DFT results

Within PET-OMat-S+D3(BJ) (machine-learned potential), bismuthinite (Bi$_2$S$_3$) is found to have a wavenumber of the lowest-lying optical phonon at the Brillouin zone centre (negative if imaginary) of 35.68 cm⁻¹.